## TiSiCO6 [P2, monoclinic]
PBEsol+U results
remark: doubtful: it includes the strain energy of another functional's geometry
E_mix (ref. TiSi2O6 and TiC2O6, both C222): -0.749 meV per atom